* freestanding (010)-oriented monoclinic HfO₂ (P21/c) thin film with a thickness of 6 cation layers, at -3% biaxial strain, bare: r²SCAN+rVV10 (remark: not checked against measurements) in-plane normal stress of the equally strained bulk along the 4.93 Å lattice vector (positive in tension) -9.23 GPa, in-plane stress σ orthogonal to the 4.93 Å cell vector (bulk reference at the same strain, + tensile, − compressive) -8.42 GPa, absolute in-plane shear stress of the equally strained bulk along the 4.93 Å lattice vector 3.05 GPa, surface stress component parallel to the 4.93 Å lattice vector (positive = tensile) -1.73 N/m, surface stress τ transverse to the 4.93 Å unit-cell edge (τ > 0 tensile) 0.70 N/m, magnitude of the surface shear stress along the 4.93 Å cell edge 0.23 N/m
* vacuum-separated ZrO₂ (110) slab containing 6 cation planes and constructed from the tetragonal structure (space group P42/nmc), indexed on a 3.6 × 3.6 × 5.2 Å cell, at -3% biaxial strain, bare: r²SCAN+rVV10 (remark: not checked against measurements) in-plane normal stress of the equally strained bulk along the 4.93 Å lattice vector (positive in tension) -17.39 GPa, in-plane stress σ orthogonal to the 4.93 Å cell vector (bulk reference at the same strain, + tensile, − compressive) -13.60 GPa, absolute in-plane shear stress of the equally strained bulk along the 4.93 Å lattice vector 0.00 GPa